Simulation summary

compound & space group & case & theory & result & measured \\
\hline
Ni4GaSb3 & Pmm2 & - & r²SCAN & ρ 8.54 g/cm3; ΔE vs. competing phases 33 meV atom⁻¹; E_coh 3.89 eV atom⁻¹; electronic DOS g(EF) 0.54 per eV per atom & - \\
NaCrTiO4 & Pmmn & - & r²SCAN & ρ 3.71 g/cm3; ΔE vs. competing phases 21 meV atom⁻¹; E_coh 5.67 eV atom⁻¹ & - \\
La3NTe3 & Pnma & - & r²SCAN & ρ 6.05 g/cm3; ΔE vs. competing phases 32 meV atom⁻¹; E_coh 5.21 eV atom⁻¹ & - \\
Ta2CS & P3m1 & - & r²SCAN & ρ 10.99 g/cm3; E_coh 7.43 eV atom⁻¹; electronic DOS g(EF) 0.206 per eV per atom & - \\
BC2N & Pmm2 & - & r²SCAN+rVV10 & ρ 3.50 g/cm3; ΔE vs. competing phases 199 meV atom⁻¹; E_coh 7.13 eV atom⁻¹ & - \\
CoZr2GeTe2 & P-4m2 & - & r²SCAN & ρ 6.87 g/cm3; ΔE vs. competing phases 240 meV atom⁻¹; E_coh 4.71 eV atom⁻¹; electronic DOS g(EF) 0.19 per eV per atom & - \\
ordered W0.5Mo0.5O3 & Pmn21 & - & r²SCAN+rVV10 & ρ 6.35 g/cm3; ΔE vs. competing phases 49 meV atom⁻¹; E_coh 6.10 eV atom⁻¹ & - \\
LiIrO3 & C2/m & - & r²SCAN & ρ 7.35 g/cm3; ΔE vs. competing phases 47 meV atom⁻¹; E_coh 4.68 eV atom⁻¹ & - \\
PtZn3 & I4/mmm & - & r²SCAN & ρ 11.64 g/cm3; ΔE vs. competing phases 32 meV atom⁻¹; E_coh 2.93 eV atom⁻¹; electronic DOS g(EF) 0.26 per eV per atom & - \\
BaSrPt & R3m & - & r²SCAN+rVV10 & ρ 5.66 g/cm3; ΔE vs. competing phases 31 meV atom⁻¹; E_coh 4.07 eV atom⁻¹; electronic DOS g(EF) 0.37 per eV per atom & - \\
Rb2ZnSiH6 & R-3m & - & r²SCAN & ρ 2.30 g/cm3; E_coh 2.38 eV atom⁻¹ & - \\
NaMgAlB26C6N20 & P3 & - & r²SCAN & ρ 2.15 g/cm3; ΔE vs. competing phases 94 meV atom⁻¹; E_coh 6.58 eV atom⁻¹ & - \\
Li2PbTeO6 & R3 & - & r²SCAN+rVV10 & ρ 6.43 g/cm3; ΔE vs. competing phases 29 meV atom⁻¹; E_coh 4.09 eV atom⁻¹ & - \\
Pt2Hf7N6 & P-3m1 & - & r²SCAN & ρ 14.81 g/cm3; E_coh 7.28 eV atom⁻¹; electronic DOS g(EF) 0.36 per eV per atom & - \\
Ta5Bi2Te2 & P4/mmm & - & r²SCAN+rVV10 & ρ 12.14 g/cm3; ΔE vs. competing phases 22 meV atom⁻¹; E_coh 5.91 eV atom⁻¹; electronic DOS g(EF) 0.50 per eV per atom & - \\
BiVO4 (bismuth vanadium tetraoxide) & P3221 & - & PBEsol & ρ 5.17 g/cm3; ΔE vs. competing phases 41 meV atom⁻¹ & BiVO4 (pucherite, Pbcn): density = 6.63 g/cm³ (calculated from unit cell, X-ray) \\
Pd4Bi & R-3m & - & r²SCAN & ρ 12.60 g/cm3; ΔE vs. competing phases 8 meV atom⁻¹; E_coh 3.94 eV atom⁻¹; electronic DOS g(EF) 0.39 per eV per atom & - \\
LaIr2Ge2 & I4/mmm & - & r²SCAN & ρ 11.86 g/cm3; ΔE vs. competing phases 10 meV atom⁻¹; E_coh 6.05 eV atom⁻¹; electronic DOS g(EF) 0.31 per eV per atom & - \\
C15 LaNi2 & Fd-3m & - & r²SCAN & ρ 8.71 g/cm3; ΔE vs. competing phases 25 meV atom⁻¹; E_coh 4.66 eV atom⁻¹; electronic DOS g(EF) 0.50 per eV per atom & - \\
LiTi9Ta4NS25 & P3 & - & r²SCAN & ρ 4.08 g/cm3; ΔE vs. competing phases 16 meV atom⁻¹; E_coh 5.28 eV atom⁻¹; electronic DOS g(EF) 0.36 per eV per atom & - \\
GaSiAsO6 & P312 & - & r²SCAN & ρ 5.55 g/cm3; ΔE vs. competing phases 76 meV atom⁻¹; E_coh 5.08 eV atom⁻¹ & - \\
Rb15Ga(BF4)Br12Cl3 & R3m & - & r²SCAN+rVV10 & ρ 3.31 g/cm3; ΔE vs. competing phases 34 meV atom⁻¹; E_coh 3.46 eV atom⁻¹ & - \\
Sr9Pb3Ir8O36 & R32 & - & HSE06 & ρ 6.51 g/cm3; ΔE vs. competing phases 60 meV atom⁻¹ & - \\
Ac3Ni4Rh2B6C3 & I4/mmm & - & r²SCAN & ρ 8.86 g/cm3; ΔE vs. competing phases 42 meV atom⁻¹; E_coh 6.00 eV atom⁻¹; electronic DOS g(EF) 0.26 per eV per atom & - \\
Ir3AuBi8 & R-3 & - & r²SCAN+rVV10 & ρ 13.36 g/cm3; ΔE vs. competing phases 58 meV atom⁻¹; E_coh 3.91 eV atom⁻¹; electronic DOS g(EF) 0.62 per eV per atom & - \\
Ta8NiPd & P4/mmm & - & r²SCAN & ρ 15.77 g/cm3; ΔE vs. competing phases 95 meV atom⁻¹; E_coh 7.31 eV atom⁻¹; electronic DOS g(EF) 0.84 per eV per atom & - \\
Yb2LuNbO6 & P21/c & - & r²SCAN & ρ 9.26 g/cm3; ΔE vs. competing phases 51 meV atom⁻¹; E_coh 6.58 eV atom⁻¹ & - \\
Gd4VO4Se3 & P2/m & - & r²SCAN & ρ 7.47 g/cm3; ΔE vs. competing phases 21 meV atom⁻¹; E_coh 6.24 eV atom⁻¹ & - \\
Ba2Nd2Cd2H & P-4m2 & - & r²SCAN+rVV10 & ρ 5.79 g/cm3; ΔE vs. competing phases 15 meV atom⁻¹; electronic DOS g(EF) 0.76 per eV per atom & - \\
Pd2PtGe & Pnma & - & r²SCAN & ρ 13.15 g/cm3; ΔE vs. competing phases -2 meV atom⁻¹; E_coh 4.85 eV atom⁻¹; electronic DOS g(EF) 0.17 per eV per atom & - \\
Li3Mo6Te8 & P1 & no spin & r²SCAN+rVV10 & ρ 6.80 g/cm3; E_coh 4.08 eV atom⁻¹; electronic DOS g(EF) 0.341 per eV per atom & - \\
GaF3 & Pm-3m & - & r²SCAN & ρ 3.96 g/cm3; E_coh 4.24 eV atom⁻¹ & GaF3 (R-3c): density = 4.47 g/cm³ (298 K), cohesive energy = 4.35 eV per atom (heats of formation) \\